Relaxed structures from a DFT study of these cases:
- an N vacancy with added F near the interface of pseudomorphic Al0.25Ga0.75N on GaN(0001)
- an N vacancy near the interface of pseudomorphic Al0.25Ga0.75N on GaN(0001)

They can include metastable forms and reference structures, such as a clean host or a free molecule. Learned potentials proposed many of the starting structures, and made any amorphous part.

A periodic cell (Al20FGa140N159, charge +4), relaxed in r2SCAN:
320
Lattice="12.7344 0 0 0 11.0283 0 0 0 25.7721" pbc="T T T"
N 3.185 1.836 0.659
N 6.365 1.841 0.711
N 9.549 1.838 0.659
N 12.731 1.839 0.705
N 1.589 4.593 0.705
N 4.777 4.593 0.704
N 7.957 4.596 0.711
N 11.142 4.593 0.705
N 3.182 7.354 0.706
N 6.366 7.355 0.659
N 9.55 7.356 0.705
N 12.733 7.351 0.661
N 1.592 10.108 0.706
N 4.772 10.108 0.713
N 7.96 10.107 0.711
N 11.141 10.109 0.711
Ga 1.593 0.919 1.336
Ga 7.969 0.926 1.335
Ga 11.149 0.917 1.347
Ga 0.002 3.676 1.346
Ga 3.178 3.671 1.335
Ga 9.553 3.683 1.347
Ga 1.585 6.434 1.333
Ga 4.773 6.438 1.338
Ga 7.954 6.441 1.34
Ga 11.153 6.435 1.337
Ga 0.005 9.18 1.336
Ga 3.174 9.185 1.349
Ga 4.748 0.91 1.358
Ga 6.368 3.702 1.369
Ga 6.345 9.175 1.359
Ga 9.574 9.181 1.369
N 1.591 0.92 3.289
N 4.771 0.92 3.297
N 7.956 0.919 3.277
N 11.136 0.92 3.292
N 3.182 3.674 3.288
N 6.365 3.676 3.303
N 9.547 3.673 3.292
N 12.731 3.676 3.296
N 1.587 6.434 3.288
N 4.775 6.435 3.29
N 7.954 6.435 3.291
N 11.141 6.434 3.29
N 3.181 9.191 3.298
N 6.365 9.189 3.297
N 9.548 9.191 3.304
N 12.731 9.188 3.29
Ga 3.176 1.841 3.937
Ga 6.364 1.837 3.935
Ga 9.547 1.838 3.935
Ga 12.732 1.839 3.931
Ga 1.588 4.596 3.928
Ga 4.766 4.597 3.933
Ga 7.958 4.598 3.936
Ga 11.141 4.596 3.931
Ga 6.363 7.349 3.939
Ga 9.548 7.348 3.935
Ga 3.178 7.351 3.929
Ga 12.731 7.352 3.932
Ga 1.587 10.11 3.93
Ga 4.768 10.108 3.938
Ga 7.955 10.11 3.935
Ga 11.144 10.11 3.935
N -0.001 1.837 5.883
N 3.183 1.838 5.886
N 6.368 1.837 5.883
N 9.548 1.837 5.883
N 1.591 4.595 5.881
N 4.775 4.595 5.884
N 7.959 4.595 5.885
N 11.141 4.594 5.883
N -0.001 7.352 5.884
N 3.183 7.352 5.882
N 6.367 7.352 5.887
N 9.55 7.352 5.885
N 1.591 10.109 5.883
N 4.775 10.109 5.886
N 7.958 10.111 5.883
N 11.142 10.109 5.885
Ga 1.593 0.918 6.525
Ga 4.777 0.919 6.526
Ga 7.96 0.918 6.528
Ga 11.145 0.918 6.525
Ga 0.002 3.676 6.523
Ga 3.185 3.676 6.525
Ga 6.369 3.676 6.526
Ga 9.553 3.675 6.525
Ga 1.594 6.432 6.523
Ga 4.776 6.433 6.526
Ga 7.961 6.432 6.527
Ga 11.145 6.432 6.525
Ga 0.003 9.189 6.524
Ga 3.185 9.189 6.525
Ga 6.369 9.19 6.527
Ga 9.553 9.19 6.526
N 1.588 0.92 8.474
N 4.773 0.92 8.475
N 7.955 0.919 8.476
N 11.138 0.92 8.474
N 3.18 3.677 8.474
N 6.364 3.676 8.477
N 9.547 3.676 8.475
N 12.731 3.676 8.476
N 1.589 6.434 8.472
N 4.772 6.434 8.475
N 7.956 6.433 8.476
N 11.138 6.433 8.474
N 3.18 9.191 8.476
N 6.364 9.191 8.476
N 9.547 9.191 8.477
N 12.73 9.191 8.474
Ga 3.177 1.839 9.117
Ga 6.36 1.838 9.122
Ga 9.544 1.839 9.119
Ga 12.727 1.837 9.119
Ga 1.586 4.597 9.118
Ga 4.768 4.596 9.12
Ga 7.954 4.596 9.121
Ga 11.135 4.596 9.119
Ga 3.176 7.352 9.119
Ga 6.36 7.353 9.118
Ga 9.544 7.352 9.12
Ga 12.728 7.353 9.116
Ga 1.584 10.111 9.119
Ga 4.77 10.111 9.12
Ga 7.951 10.111 9.122
Ga 11.137 10.111 9.12
N 3.183 1.838 11.062
N 6.366 1.835 11.07
N 9.549 1.838 11.065
N 12.732 1.835 11.067
N 1.593 4.597 11.066
N 4.772 4.597 11.068
N 7.96 4.596 11.069
N 11.138 4.596 11.067
N 3.182 7.35 11.066
N 6.366 7.353 11.063
N 9.549 7.35 11.068
N 12.733 7.352 11.061
N 1.588 10.111 11.066
N 4.777 10.111 11.069
N 7.955 10.112 11.07
N 11.143 10.111 11.068
Ga 1.596 0.92 11.715
Ga 4.776 0.92 11.718
Ga 7.963 0.92 11.72
Ga 11.143 0.92 11.718
Ga 0.003 3.676 11.704
Ga 3.185 3.674 11.715
Ga 6.369 3.676 11.707
Ga 9.553 3.674 11.718
Ga 1.592 6.434 11.715
Ga 4.779 6.434 11.716
Ga 7.959 6.434 11.716
Ga 11.147 6.434 11.715
Ga 0.002 9.188 11.715
Ga 3.186 9.19 11.704
Ga 6.37 9.188 11.718
Ga 9.553 9.19 11.707
N 6.365 3.676 13.647
N 12.733 3.677 13.642
N 3.181 9.191 13.642
N 9.548 9.191 13.647
N 1.62 0.937 13.665
N 4.743 0.938 13.67
N 7.987 0.938 13.673
N 11.109 0.938 13.669
N 3.181 3.642 13.665
N 9.549 3.64 13.67
N 1.559 6.452 13.665
N 4.803 6.452 13.666
N 7.926 6.451 13.666
N 11.171 6.452 13.665
N 6.366 9.156 13.67
N 12.732 9.155 13.665
Al 3.179 1.84 14.274
Ga 6.363 1.839 14.293
Al 9.547 1.839 14.28
Ga 12.731 1.84 14.287
Ga 1.588 4.597 14.288
Ga 4.769 4.597 14.287
Ga 7.955 4.597 14.287
Ga 11.14 4.597 14.287
Ga 3.179 7.353 14.288
Al 6.363 7.352 14.275
Ga 9.547 7.352 14.287
Al 12.731 7.353 14.275
Ga 1.587 10.11 14.287
Ga 4.77 10.11 14.287
Ga 7.955 10.11 14.293
Ga 11.14 10.11 14.287
N 3.18 1.84 16.165
N 9.548 1.838 16.177
N 0 1.875 16.238
N 1.56 4.578 16.239
N 4.802 4.579 16.239
N 7.926 4.58 16.24
N 11.173 4.579 16.238
N -0.001 7.353 16.165
N 3.181 7.388 16.239
N 6.365 7.351 16.166
N 9.55 7.386 16.239
N 1.62 10.093 16.239
N 4.741 10.091 16.24
N 11.112 10.091 16.239
N 6.367 1.873 16.253
N 7.988 10.093 16.253
Ga 1.596 0.922 16.842
Ga 4.76 0.92 16.835
Ga 7.965 0.924 16.847
Ga 11.143 0.92 16.836
Al 0.001 3.677 16.838
Ga 3.18 3.671 16.843
Al 6.364 3.684 16.834
Ga 9.552 3.677 16.836
Ga 1.585 6.437 16.843
Ga 4.777 6.437 16.842
Ga 7.952 6.439 16.842
Ga 11.151 6.438 16.842
Ga 0.002 9.182 16.842
Al 3.179 9.189 16.838
Ga 6.359 9.179 16.835
Al 9.556 9.187 16.834
N -0.001 3.677 18.731
N 6.363 3.688 18.73
N 3.18 9.191 18.731
N 9.557 9.184 18.73
N 1.622 0.937 18.8
N 4.731 0.935 18.799
N 7.991 0.939 18.842
N 11.117 0.935 18.796
N 3.18 3.639 18.801
N 9.552 3.649 18.797
N 1.557 6.452 18.8
N 4.803 6.453 18.801
N 7.925 6.454 18.802
N 11.176 6.454 18.8
N 6.357 9.146 18.799
N -0.001 9.152 18.8
Ga 0.005 1.847 19.396
Al 3.172 1.841 19.397
Ga 6.332 1.864 19.353
Al 9.582 1.857 19.363
Ga 1.584 4.595 19.4
Ga 4.769 4.598 19.398
Ga 7.954 4.597 19.395
Ga 11.154 4.598 19.396
Al 6.361 7.345 19.397
Ga 9.554 7.35 19.398
Al 0.001 7.353 19.398
Ga 3.177 7.359 19.398
Ga 1.594 10.106 19.399
Ga 4.76 10.102 19.394
Ga 7.963 10.069 19.352
Ga 11.143 10.105 19.396
N 3.181 1.839 21.293
N 9.569 1.85 21.285
N -0.001 7.353 21.291
N 6.366 7.352 21.294
N 6.353 1.881 21.365
N 12.732 1.877 21.361
N 1.557 4.576 21.362
N 4.806 4.575 21.363
N 7.925 4.576 21.364
N 11.174 4.576 21.361
N 3.18 7.391 21.361
N 9.549 7.39 21.364
N 1.623 10.09 21.361
N 4.741 10.091 21.364
N 7.988 10.078 21.365
N 11.108 10.091 21.363
Ga 7.961 0.922 21.581
Ga 4.749 0.914 21.945
Ga 4.771 6.438 21.95
Ga 6.349 9.174 21.945
Ga 1.593 0.919 21.953
Ga 11.154 0.913 21.954
Al 0.001 3.677 21.96
Ga 3.176 3.671 21.957
Al 6.364 3.692 21.951
Ga 9.553 3.69 21.954
Ga 1.583 6.436 21.959
Ga 7.952 6.44 21.957
Ga 11.154 6.438 21.952
Ga 0.004 9.179 21.959
Al 3.175 9.187 21.961
Al 9.563 9.184 21.951
N 1.617 0.93 23.916
N 4.73 0.931 23.916
N 11.105 0.933 23.918
N 3.181 3.632 23.922
N 9.546 3.641 23.918
N 6.368 3.69 23.855
N 12.732 3.672 23.858
N 1.555 6.453 23.921
N 4.798 6.458 23.914
N 7.922 6.455 23.924
N 11.184 6.45 23.916
N 6.355 9.147 23.916
N 12.73 9.149 23.921
N 3.184 9.194 23.86
N 9.562 9.188 23.855
F 8.131 1.02 23.991
Ga 0.013 1.845 24.525
Al 3.141 1.84 24.534
Ga 1.583 4.598 24.524
Ga 4.743 4.626 24.526
Ga 7.962 4.604 24.538
Ga 11.164 4.603 24.526
Al 6.347 7.321 24.535
Ga 9.571 7.317 24.527
Al 0.004 7.353 24.534
Ga 3.17 7.361 24.525
Ga 1.591 10.102 24.525
Ga 4.753 10.098 24.544
Ga 11.157 10.106 24.537
Al 9.678 1.913 24.578
Ga 6.118 1.992 24.619
Ga 7.968 9.821 24.619

A periodic cell (Al20FGa140N159), relaxed in r2SCAN:
320
Lattice="12.7344 0 0 0 11.0283 0 0 0 25.7721" pbc="T T T"
N 9.547 1.843 0.644
N 3.17 1.83 0.679
N 12.73 1.845 0.721
N 1.59 4.593 0.719
N 4.774 4.576 0.72
N 7.952 4.585 0.721
N 11.148 4.604 0.722
N 3.176 7.343 0.717
N 6.352 7.333 0.68
N 9.539 7.354 0.716
N 12.728 7.357 0.673
N 1.579 10.106 0.717
N 4.754 10.094 0.719
N 11.123 10.111 0.719
N 6.341 1.829 0.772
N 7.937 10.082 0.776
Ga 7.946 0.907 1.342
Ga 11.136 0.917 1.348
Ga 3.18 3.661 1.347
Ga 9.547 3.683 1.349
Ga 1.578 6.434 1.344
Ga 4.769 6.417 1.343
Ga 7.944 6.43 1.343
Ga 11.138 6.447 1.345
Ga 12.719 9.188 1.342
Ga 1.588 0.917 1.351
Ga 4.749 0.904 1.363
Ga 0 3.681 1.359
Ga 6.36 3.662 1.358
Ga 3.167 9.179 1.355
Ga 6.341 9.164 1.362
Ga 9.532 9.186 1.358
N 1.584 0.915 3.304
N 4.76 0.909 3.316
N 7.962 0.919 3.303
N 11.133 0.92 3.298
N 3.176 3.668 3.304
N 6.362 3.674 3.315
N 9.548 3.671 3.299
N 12.729 3.674 3.309
N 1.58 6.431 3.3
N 4.767 6.425 3.301
N 7.951 6.429 3.301
N 11.136 6.434 3.3
N 3.17 9.183 3.308
N 6.35 9.178 3.316
N 9.546 9.185 3.315
N 12.724 9.187 3.299
Ga 3.174 1.833 3.947
Ga 6.361 1.831 3.933
Ga 9.544 1.836 3.944
Ga 12.728 1.836 3.938
Ga 1.588 4.593 3.938
Ga 4.769 4.589 3.94
Ga 7.953 4.592 3.938
Ga 11.138 4.596 3.937
Ga 3.175 7.345 3.937
Ga 6.358 7.342 3.944
Ga 9.542 7.349 3.939
Ga 12.727 7.351 3.94
Ga 1.581 10.104 3.938
Ga 4.762 10.1 3.947
Ga 7.949 10.105 3.931
Ga 11.134 10.107 3.938
N 3.176 1.835 5.899
N 6.361 1.833 5.892
N 9.546 1.836 5.896
N 12.728 1.835 5.893
N 1.587 4.593 5.893
N 4.769 4.591 5.896
N 7.956 4.592 5.894
N 11.137 4.593 5.892
N 3.178 7.348 5.893
N 6.361 7.346 5.898
N 9.545 7.348 5.895
N 12.728 7.35 5.894
N 1.585 10.106 5.894
N 4.767 10.104 5.9
N 7.952 10.106 5.891
N 11.137 10.108 5.894
Ga 1.585 0.915 6.53
Ga 4.77 0.915 6.528
Ga 7.952 0.915 6.526
Ga 11.137 0.917 6.53
Ga 3.178 3.674 6.53
Ga 6.362 3.671 6.527
Ga 9.546 3.674 6.529
Ga 12.729 3.674 6.528
Ga 1.586 6.431 6.528
Ga 4.769 6.428 6.53
Ga 7.954 6.429 6.53
Ga 11.137 6.431 6.528
Ga 3.176 9.185 6.531
Ga 6.362 9.186 6.527
Ga 9.544 9.188 6.526
Ga 12.728 9.188 6.529
N 1.587 0.917 8.484
N 4.772 0.917 8.484
N 7.955 0.917 8.482
N 11.139 0.917 8.484
N 3.179 3.674 8.484
N 6.364 3.674 8.485
N 9.547 3.675 8.483
N 12.73 3.674 8.485
N 1.588 6.431 8.482
N 4.771 6.431 8.484
N 7.955 6.431 8.484
N 11.139 6.431 8.482
N 3.178 9.187 8.487
N 6.363 9.188 8.483
N 9.546 9.189 8.484
N 12.73 9.188 8.483
Ga 3.18 1.836 9.116
Ga 6.364 1.834 9.118
Ga 9.547 1.836 9.116
Ga 12.731 1.835 9.118
Ga 1.589 4.594 9.118
Ga 4.771 4.593 9.118
Ga 7.956 4.593 9.118
Ga 11.138 4.594 9.118
Ga 3.179 7.348 9.119
Ga 9.547 7.349 9.117
Ga 6.363 7.35 9.116
Ga 12.731 7.35 9.115
Ga 1.586 10.108 9.119
Ga 4.773 10.107 9.118
Ga 7.954 10.108 9.117
Ga 11.139 10.108 9.118
N 3.182 1.837 11.069
N 6.366 1.834 11.074
N 9.549 1.837 11.069
N 12.733 1.835 11.074
N 1.593 4.596 11.073
N 4.771 4.595 11.074
N 7.959 4.595 11.074
N 11.139 4.596 11.074
N 3.181 7.348 11.074
N 9.549 7.349 11.073
N 6.365 7.351 11.069
N 12.733 7.351 11.068
N 1.587 10.109 11.074
N 4.776 10.109 11.074
N 7.954 10.11 11.074
N 11.143 10.11 11.074
Ga 1.592 0.919 11.709
Ga 4.772 0.919 11.71
Ga 7.959 0.919 11.711
Ga 11.139 0.919 11.71
Ga -0.001 3.676 11.698
Ga 3.182 3.674 11.71
Ga 6.365 3.675 11.699
Ga 9.549 3.674 11.71
Ga 1.588 6.433 11.711
Ga 4.775 6.433 11.711
Ga 7.955 6.434 11.709
Ga 11.142 6.434 11.709
Ga 3.181 9.189 11.699
Ga 6.365 9.187 11.711
Ga 9.548 9.189 11.699
Ga 12.733 9.187 11.71
N 0.002 3.678 13.644
N 6.366 3.676 13.646
N 3.182 9.189 13.646
N 9.549 9.19 13.646
N 1.624 0.936 13.668
N 4.745 0.937 13.671
N 7.99 0.937 13.672
N 11.112 0.937 13.67
N 3.183 3.641 13.669
N 9.552 3.642 13.671
N 1.561 6.451 13.671
N 4.806 6.451 13.67
N 7.927 6.452 13.668
N 11.174 6.454 13.668
N 0.001 9.154 13.668
N 6.367 9.154 13.671
Ga 0.003 1.84 14.28
Al 3.184 1.839 14.271
Ga 6.367 1.839 14.284
Al 9.552 1.839 14.272
Ga 1.593 4.596 14.286
Ga 4.774 4.595 14.284
Ga 7.957 4.597 14.28
Ga 11.146 4.598 14.281
Al 0.001 7.353 14.274
Ga 3.183 7.352 14.287
Al 6.367 7.351 14.273
Ga 9.55 7.352 14.284
Ga 1.592 10.109 14.285
Ga 4.773 10.108 14.283
Ga 7.959 10.109 14.285
Ga 11.143 10.107 14.28
N 3.185 1.841 16.164
N 9.555 1.841 16.168
N 0.008 1.879 16.234
N 6.369 1.875 16.244
N 1.565 4.58 16.241
N 4.807 4.578 16.24
N 7.927 4.582 16.235
N 11.181 4.585 16.236
N 6.367 7.349 16.167
N 0.002 7.355 16.168
N 3.185 7.387 16.243
N 9.551 7.388 16.24
N 1.623 10.092 16.241
N 4.742 10.089 16.239
N 7.99 10.091 16.244
N 11.114 10.088 16.234
Ga 1.601 0.923 16.843
Ga 4.766 0.92 16.837
Ga 7.967 0.924 16.838
Ga 11.15 0.919 16.826
Al 0.004 3.68 16.838
Ga 3.187 3.671 16.847
Al 6.369 3.682 16.835
Ga 9.555 3.684 16.827
Ga 1.587 6.438 16.848
Ga 4.781 6.435 16.849
Ga 7.954 6.438 16.849
Ga 11.15 6.442 16.847
Ga 0.001 9.185 16.847
Al 3.182 9.189 16.843
Ga 6.362 9.179 16.839
Al 9.555 9.189 16.835
N 0.006 3.682 18.729
N 6.372 3.683 18.726
N 3.181 9.187 18.734
N 9.556 9.189 18.727
N 1.631 0.939 18.798
N 4.739 0.933 18.792
N 8.001 0.942 18.81
N 11.135 0.934 18.775
N 3.19 3.639 18.804
N 9.56 3.665 18.777
N 4.808 6.447 18.806
N 1.559 6.455 18.805
N 7.929 6.453 18.808
N 11.177 6.465 18.805
N 6.36 9.145 18.796
N 12.733 9.157 18.804
Al 9.594 1.865 19.334
Al 3.185 1.839 19.405
Ga 0.013 1.851 19.402
Ga 6.348 1.855 19.37
Ga 1.593 4.595 19.411
Ga 4.787 4.589 19.421
Ga 7.958 4.592 19.413
Ga 11.16 4.606 19.404
Al 6.365 7.345 19.411
Al 0.003 7.36 19.411
Ga 3.185 7.356 19.414
Ga 9.55 7.363 19.421
Ga 1.597 10.108 19.41
Ga 4.765 10.101 19.409
Ga 7.961 10.083 19.372
Ga 11.136 10.111 19.41
N 9.617 1.88 21.201
N 3.192 1.836 21.289
N 6.364 1.862 21.343
N 6.366 7.343 21.296
N 0.002 7.366 21.298
N 7.974 10.091 21.348
N 0.018 1.891 21.358
N 1.572 4.58 21.367
N 4.829 4.554 21.38
N 7.932 4.563 21.375
N 11.194 4.603 21.36
N 3.188 7.379 21.37
N 9.539 7.411 21.382
N 1.618 10.092 21.367
N 4.731 10.08 21.361
N 11.093 10.103 21.372
Ga 8.005 0.945 21.651
Ga 1.608 0.925 21.972
Ga 4.758 0.903 21.983
Ga 11.16 0.939 21.957
Al 6.383 3.643 22.007
Al 0.012 3.691 21.974
Ga 3.191 3.661 21.979
Ga 9.579 3.692 21.962
Ga 1.583 6.44 21.977
Ga 4.785 6.418 21.985
Ga 7.947 6.432 21.985
Ga 11.147 6.464 21.977
Al 3.171 9.178 21.976
Ga 6.342 9.168 21.989
Al 9.526 9.215 22.005
Ga 12.723 9.194 21.979
F 8.574 1.396 23.484
N 1.626 0.933 23.926
N 4.648 0.891 23.919
N 11.184 0.962 23.921
N 6.405 3.535 23.898
N 3.181 3.618 23.933
N 0.011 3.7 23.869
N 9.627 3.736 23.926
N 4.798 6.383 23.938
N 7.908 6.43 23.938
N 1.539 6.455 23.932
N 11.161 6.524 23.93
N 6.273 9.06 23.923
N 3.137 9.155 23.866
N 12.698 9.172 23.933
N 9.442 9.282 23.894
Ga 0.051 1.861 24.54
Ga 4.811 4.512 24.539
Ga 1.603 4.6 24.538
Ga 7.954 4.558 24.539
Ga 11.188 4.682 24.542
Ga 3.18 7.325 24.536
Ga 9.502 7.413 24.536
Al 12.727 7.382 24.546
Ga 1.571 10.104 24.535
Ga 4.719 10.067 24.531
Ga 11.087 10.127 24.538
Ga 6.371 1.57 24.587
Al 3.165 1.827 24.552
Al 9.796 2.003 24.572
Al 6.339 7.303 24.553
Ga 7.725 10.233 24.583

A periodic cell (Al20FGa140N159, charge +1, net moment 1 μB), relaxed in r2SCAN:
320
Lattice="12.7344 0 0 0 11.0283 0 0 0 25.7721" pbc="T T T"
N 9.549 1.841 0.645
N 3.18 1.831 0.667
N 6.358 1.835 0.735
N 12.732 1.841 0.711
N 1.591 4.592 0.712
N 4.776 4.583 0.713
N 7.956 4.589 0.715
N 11.148 4.598 0.714
N 3.18 7.348 0.711
N 6.359 7.339 0.671
N 9.547 7.35 0.712
N 12.732 7.354 0.667
N 1.587 10.107 0.711
N 4.765 10.099 0.714
N 11.133 10.109 0.714
N 7.951 10.082 0.75
Ga 1.591 0.917 1.348
Ga 7.963 0.909 1.335
Ga 3.179 3.664 1.347
Ga 1.582 6.434 1.344
Ga 4.77 6.426 1.348
Ga 7.95 6.435 1.348
Ga 11.148 6.439 1.348
Ga 12.731 9.183 1.345
Ga 4.75 0.903 1.363
Ga 11.143 0.916 1.35
Ga 0.003 3.678 1.358
Ga 6.367 3.685 1.369
Ga 9.552 3.683 1.353
Ga 3.171 9.181 1.357
Ga 6.342 9.164 1.367
Ga 9.557 9.177 1.37
N 1.59 0.917 3.297
N 4.769 0.914 3.304
N 7.961 0.918 3.284
N 11.137 0.919 3.294
N 3.181 3.669 3.297
N 6.366 3.673 3.309
N 9.55 3.671 3.296
N 12.732 3.674 3.303
N 1.586 6.431 3.295
N 4.772 6.428 3.298
N 7.954 6.43 3.298
N 11.141 6.433 3.297
N 3.178 9.186 3.303
N 6.358 9.181 3.308
N 9.55 9.185 3.311
N 12.73 9.187 3.295
Ga 3.178 1.836 3.947
Ga 6.366 1.832 3.938
Ga 9.548 1.835 3.943
Ga 12.732 1.836 3.94
Ga 1.59 4.594 3.939
Ga 4.77 4.591 3.943
Ga 7.959 4.593 3.943
Ga 11.142 4.594 3.94
Ga 3.179 7.347 3.94
Ga 6.362 7.343 3.949
Ga 9.548 7.346 3.944
Ga 12.732 7.351 3.942
Ga 1.587 10.106 3.94
Ga 4.767 10.102 3.948
Ga 7.955 10.106 3.937
Ga 11.142 10.107 3.943
N 3.181 1.835 5.894
N 6.366 1.834 5.888
N 9.548 1.835 5.89
N 12.731 1.835 5.89
N 1.59 4.593 5.89
N 4.773 4.592 5.892
N 7.958 4.592 5.892
N 11.14 4.593 5.89
N 3.181 7.349 5.891
N 6.365 7.348 5.896
N 9.548 7.349 5.893
N 12.732 7.35 5.892
N 1.589 10.107 5.89
N 4.772 10.106 5.895
N 7.956 10.108 5.888
N 11.14 10.108 5.891
Ga 1.588 0.916 6.531
Ga 4.773 0.916 6.532
Ga 7.956 0.916 6.531
Ga 11.14 0.917 6.531
Ga 3.18 3.674 6.532
Ga 6.365 3.672 6.531
Ga 9.549 3.674 6.531
Ga 12.732 3.674 6.53
Ga 1.589 6.431 6.53
Ga 4.771 6.43 6.532
Ga 7.957 6.43 6.534
Ga 11.14 6.431 6.531
Ga 3.179 9.187 6.533
Ga 6.365 9.188 6.531
Ga 9.548 9.188 6.53
Ga 12.732 9.188 6.531
N 1.589 0.917 8.482
N 4.774 0.917 8.482
N 7.957 0.917 8.482
N 11.14 0.918 8.482
N 3.182 3.674 8.482
N 6.365 3.674 8.484
N 9.549 3.674 8.482
N 12.732 3.674 8.483
N 1.59 6.431 8.481
N 4.773 6.431 8.483
N 7.957 6.431 8.484
N 11.14 6.431 8.482
N 3.181 9.188 8.485
N 6.365 9.189 8.482
N 9.548 9.189 8.484
N 12.732 9.189 8.482
Ga 3.182 1.836 9.118
Ga 6.366 1.835 9.121
Ga 9.549 1.836 9.118
Ga 12.732 1.835 9.12
Ga 1.591 4.594 9.119
Ga 4.773 4.594 9.12
Ga 7.958 4.593 9.121
Ga 11.14 4.594 9.12
Ga 3.181 7.349 9.12
Ga 9.549 7.35 9.12
Ga 6.365 7.351 9.118
Ga 12.733 7.35 9.117
Ga 1.588 10.108 9.12
Ga 4.775 10.108 9.12
Ga 7.956 10.108 9.121
Ga 11.141 10.108 9.12
N 3.183 1.837 11.069
N 6.367 1.834 11.076
N 9.549 1.837 11.07
N 12.733 1.834 11.074
N 1.593 4.596 11.073
N 4.772 4.595 11.075
N 7.96 4.595 11.075
N 11.139 4.596 11.074
N 3.182 7.348 11.074
N 9.55 7.349 11.074
N -0.001 7.351 11.069
N 6.366 7.352 11.07
N 1.588 10.11 11.074
N 4.777 10.11 11.075
N 7.955 10.11 11.076
N 11.143 10.11 11.075
Ga 1.592 0.919 11.71
Ga 4.773 0.919 11.711
Ga 7.96 0.919 11.713
Ga 11.14 0.919 11.711
Ga -0.001 3.676 11.699
Ga 3.182 3.674 11.71
Ga 6.366 3.675 11.7
Ga 9.55 3.673 11.711
Ga 1.589 6.433 11.711
Ga 4.776 6.433 11.711
Ga 7.956 6.433 11.71
Ga 11.143 6.434 11.71
Ga -0.001 9.187 11.71
Ga 3.182 9.189 11.699
Ga 6.366 9.188 11.712
Ga 9.549 9.19 11.7
N 0 3.677 13.646
N 6.366 3.675 13.649
N 3.182 9.19 13.647
N 9.549 9.19 13.649
N 1.623 0.937 13.67
N 4.745 0.937 13.673
N 7.99 0.937 13.675
N 11.111 0.937 13.673
N 3.183 3.64 13.67
N 9.551 3.64 13.673
N 1.56 6.451 13.671
N 4.806 6.451 13.671
N 7.927 6.451 13.67
N 11.173 6.452 13.67
N -0.001 9.154 13.67
N 6.367 9.154 13.674
Ga 0.001 1.839 14.28
Al 3.183 1.839 14.27
Ga 6.367 1.838 14.285
Al 9.551 1.838 14.273
Ga 1.592 4.596 14.282
Ga 4.774 4.595 14.282
Ga 7.958 4.596 14.281
Ga 11.144 4.597 14.281
Al 0 7.353 14.271
Ga 3.183 7.352 14.283
Al 6.366 7.351 14.271
Ga 9.55 7.352 14.282
Ga 1.591 10.109 14.282
Ga 4.773 10.108 14.281
Ga 7.958 10.109 14.285
Ga 11.143 10.108 14.28
N 3.183 1.84 16.166
N 9.552 1.84 16.173
N 0.003 1.876 16.239
N 6.368 1.874 16.249
N 1.562 4.579 16.241
N 4.805 4.578 16.241
N 7.927 4.58 16.24
N 11.177 4.581 16.239
N 0.001 7.354 16.167
N 3.183 7.388 16.242
N 6.367 7.35 16.168
N 9.55 7.388 16.242
N 1.622 10.092 16.241
N 4.742 10.09 16.241
N 7.989 10.092 16.25
N 11.112 10.09 16.239
Ga 1.598 0.923 16.838
Ga 4.764 0.92 16.833
Ga 7.966 0.924 16.84
Ga 11.145 0.92 16.831
Al 0.002 3.679 16.835
Ga 3.183 3.671 16.84
Al 6.367 3.682 16.832
Ga 9.553 3.679 16.831
Ga 1.585 6.437 16.841
Ga 4.779 6.436 16.841
Ga 7.954 6.438 16.841
Ga 11.15 6.44 16.84
Ga 0.001 9.184 16.841
Al 3.18 9.189 16.837
Ga 6.362 9.18 16.834
Al 9.554 9.188 16.833
N 0.003 3.68 18.73
N 6.367 3.684 18.729
N 3.18 9.189 18.732
N 9.554 9.188 18.73
N 1.626 0.938 18.799
N 4.736 0.935 18.797
N 7.996 0.941 18.824
N 11.123 0.936 18.79
N 3.185 3.639 18.802
N 9.556 3.654 18.791
N 1.558 6.454 18.802
N 4.806 6.45 18.803
N 7.927 6.453 18.804
N 11.176 6.46 18.802
N 6.36 9.146 18.799
N 12.732 9.155 18.802
Ga 0.009 1.85 19.396
Al 3.179 1.84 19.397
Ga 6.344 1.857 19.364
Al 9.583 1.859 19.358
Ga 1.589 4.596 19.401
Ga 4.778 4.594 19.405
Ga 7.956 4.595 19.402
Ga 11.157 4.602 19.397
Al 6.364 7.345 19.4
Al 0.002 7.357 19.402
Ga 3.181 7.358 19.403
Ga 9.552 7.357 19.406
Ga 1.595 10.107 19.401
Ga 4.763 10.102 19.397
Ga 7.962 10.082 19.367
Ga 11.139 10.107 19.401
N 3.185 1.838 21.288
N 9.587 1.864 21.255
N 6.365 7.346 21.291
N 0.001 7.36 21.293
N 0.007 1.884 21.358
N 6.359 1.873 21.356
N 1.565 4.579 21.363
N 4.815 4.566 21.369
N 7.927 4.57 21.37
N 11.186 4.591 21.359
N 3.184 7.386 21.364
N 9.543 7.4 21.372
N 1.62 10.091 21.363
N 4.735 10.085 21.36
N 7.98 10.087 21.362
N 11.099 10.096 21.368
Ga 7.983 0.936 21.663
Ga 1.599 0.922 21.96
Ga 4.753 0.909 21.955
Ga 11.156 0.926 21.954
Al 0.007 3.685 21.966
Ga 3.183 3.667 21.966
Al 6.371 3.672 21.975
Ga 9.568 3.696 21.959
Ga 1.583 6.439 21.967
Ga 4.777 6.429 21.966
Ga 7.949 6.436 21.97
Ga 11.151 6.452 21.964
Al 3.172 9.184 21.968
Ga 6.344 9.168 21.965
Al 9.544 9.197 21.979
Ga 12.73 9.187 21.969
F 8.33 1.336 23.688
N 1.621 0.932 23.919
N 4.687 0.912 23.911
N 11.142 0.95 23.916
N 3.179 3.624 23.926
N 6.377 3.627 23.876
N 0.007 3.687 23.862
N 9.6 3.708 23.921
N 4.793 6.418 23.924
N 7.915 6.44 23.929
N 1.547 6.456 23.925
N 11.177 6.492 23.922
N 6.3 9.077 23.914
N 3.162 9.178 23.862
N 9.503 9.221 23.876
N 12.714 9.164 23.926
Al 3.15 1.835 24.544
Ga 0.032 1.853 24.533
Ga 1.593 4.6 24.534
Ga 4.768 4.574 24.537
Ga 7.962 4.585 24.541
Ga 11.184 4.651 24.537
Ga 3.175 7.346 24.533
Al 6.341 7.3 24.548
Al 0 7.371 24.542
Ga 9.538 7.359 24.536
Ga 1.582 10.104 24.533
Ga 4.744 10.081 24.539
Ga 11.119 10.116 24.54
Ga 6.219 1.834 24.598
Al 9.748 1.979 24.57
Ga 7.856 10.001 24.594
